optB88-vdW//rev-vdW-DF2 predicts that CH₃CH(CH₂)CH₃ adsorbed on the θ-phase CuAl₂ (101) surface, Al/Cu-terminated (cell cross-section 1.41 nm^2) (remark: not checked against measurements; the surface itself rearranges; at best metastable in rev-vdW-DF2; may be far too high, as forms that rebuild the surface were set aside) has an adlayer formation energy per adsorbate at 6.4/nm², with gaseous CH₄ and H₂ as reference states of 2.92 eV.

LC-ωPBE-D3(BJ)/SMD//B3LYP-D4 predicts that the splitting of the Si–N linkage of Si(NHSiH₃)(NH₂)₂-NHSiH₃ (a molecular model of silicon nitride) by a pair of HF molecules in aqueous media (3 extra explicit H2O, [preassociated etchant] = 1 M, associative mechanism) (remark: this method missed its lab check) has a G(INT3, adduct) − G(separated reactants) at 25 °C of -96.0 kJ/mol, a ΔG_TS4 relative to the sum of the isolated reactants (H transfer, T = 25 °C) of -61.9 kJ/mol, a ΔG for forming the fourth intermediate, an adduct, from the isolated reactants at 25 °C of -60.8 kJ/mol, a ΔG‡ of TS5 measured from the separated reactants (H-transfer step, 25 °C) of -60.4 kJ/mol, a relative Gibbs energy of intermediate 5 (adduct, 25 °C, separated reactants = 0) of -64.3 kJ/mol and a G_rel of the 6th TS (Si–N bond scission, T = 25 °C, zero at separated reactants) of -45.0 kJ/mol.

PBEsol on HSE06 geometries gives Si on La's site next to Sr on La's site in hexagonal La2O3 (P-3m1) (charge +1, spin 1/2, about C1 symmetry, nucleus: La with 7 O at 2.33 to 2.69 Å, 2.61 Å from the atom with the most spin) (remark: a lower, rearranged state exists; the isotropic part lacks core polarization) a ¹³⁹La Fermi contact hyperfine coupling of -16.4 MHz and an anisotropic ¹³⁹La hyperfine coupling constant b (A∥ = a + 2b) of 28.8 MHz.

r2SCAN-D4/SMD//B3LYP-D4 predicts that the breaking of the Nb-O bond in a cluster model of Nb₂O₅, NbO(OH)₂-ONbO(OH)₂, by aqueous H₂O₂ along a pathway that preserves the latter's O-O bond (+3 explicit H₂O, c(etchant) = 1 mol/L, metal first coordinates the entering group, alternative to the most favorable path found) (remark: this method missed its lab check; the metal has fewer neighbors than in many solids, so may react far more easily than its film; the metal may hold too few waters; ωB97M-V's barriers on metals are below measured ones; forms with a further bridge, which can be much lower, were left out) has an activation free energy at 25 °C (largest rise from the reactants or any earlier minimum) of 51.2 kJ/mol.

HSE06 on r2SCAN geometries predicts that an O atom (bonded to 4 In; 2.87 Å from the defect) at an O vacancy holding one H (charge -1; as H on metal; the missing O was bonded to 1 In, 1 Ga and 2 Zn; nearest metals Ga at 1.7 Å, Zn at 1.9 Å, Zn at 1.9 Å, In at 2.6 Å and Ga at 3.2 Å) in amorphous indium gallium zinc oxide with an atomic ratio of In:Ga:Zn = 4:2:3 (remark: such values missed their lab check; a learned potential made the glass; metals trap two of the electrons, and in HSE06 such forms are almost never as stable as charge +1) has an oxygen-17 quadrupolar coupling C_Q of -2.04 MHz.

r2SCAN ΔSCF predicts that an In atom (with a share of the trapped electrons; neighbours O at 2.13, 2.20, 2.21, 2.25 and 2.33 Å; nearest metal In at 3.02 Å; 2.36 Å from the defect) at an O vacancy holding one H (charge -1; as H on metal; the missing O was bonded to 4 In; nearest metals In at 1.7 Å, In at 2.3 Å, In at 2.4 Å, In at 2.7 Å and In at 3.2 Å) in amorphous In-Ga oxide (In:Ga = 3:1) (remark: not checked against measurements; a learned potential made the glass; it may ionize in a larger cell; metals trap two of the electrons, and in HSE06 such forms are almost never as stable as charge +1; without the cell's charged background, about 0.2 eV higher per unit of positive charge) has an In 3d XPS binding energy shift vs. the mean over In atoms in the defect-free film of -0.53 eV.

transition-state theory on PBEsol with r2SCAN+rVV10's prefactor gives a single Bi adatom at an A step (with a square microfacet) of Ir(111) (remark: the same calculation in r2SCAN+rVV10 missed its lab check on barriers) a rate constant k(25 °C) per path for hops along the step's lower edge of 180 s⁻¹, a rate constant k(100 °C) per path for hops along the step's lower edge of 19000 s⁻¹, a rate constant k(250 °C) per path for hops along the step's lower edge of 3.8e+06 s⁻¹ and a rate constant k(400 °C) per path for hops along the step's lower edge of 7.3e+07 s⁻¹.

r2SCAN+rVV10 predicts that the O₃/amorphous HfO₂ adsorption system with a bare substrate (undissociated, 0.84 molecules/nm²) (remark: one small patch, and a learned potential made the glass) has a closest bonding distance of adsorbate O to surface Hf of 2.03 Å, a shortest O(ads)–O(surf) bond of 1.69 Å and a largest-magnitude change in O-O bond length on adsorption (signed) of 0.221 Å.

transition-state theory on r2SCAN+rVV10 with PBEsol's prefactor predicts that a single Zr atom adsorbed on Ru(101̄0) (remark: this method missed its lab check on barriers; the slab's magnetism may be an artefact) has a hop frequency per pathway in the easiest direction at 25 °C of 5.2e+10 s⁻¹.

DFT (r2SCAN) gives F on O's site next to interstitial H in alpha-Al2O3 (R-3c) (net spin 1 μB at charge +3 and 0 μB at charge +2, in a metastable form at charge +3) (remark: the pair isn't bound at some charges; one charge would lose its carrier to a band; from an extrapolated curve; such values missed their lab check) a structural relaxation energy of the q = +3 state from the atomic positions of the q = +2 state of 1.08 eV and a Huang–Rhys S of the final charge state +3 after a vertical transition at the geometry of charge state +2 of 18.

hybrid DFT (HSE06) gives Mg on Si's site next to vanadium (V, which isn't a vacancy) on Si's site in 4H-SiC (P63mc) (in its lowest form at each charge) (remark: not checked against measurements) a minimum eigenvalue of the elastic dipole tensor P(q = -2), electron chemical potential at the VBM (positive for a defect that expands the host) of 11.7 eV, a P_2 (principal elastic dipole components ordered P_1 ≤ P_2 ≤ P_3, positive = expansive), q = -2, E_F = E_VBM of 18.1 eV and a highest principal component of the elastic dipole tensor, P_max (charge state -2, Fermi level at the valence band maximum, positive for expansion of the host) of 21.8 eV.

HSE06+D3(BJ)//r2SCAN+rVV10 predicts that an adsorbed indium cluster of 6 atoms on single-layer MoSe₂ (without surface reaction) (remark: the same calculation in r2SCAN+rVV10 missed its lab check; a larger cell may hold a lower, longer shape) has an energy of the heaped or upright form relative to the flat-lying form of 0.31 eV.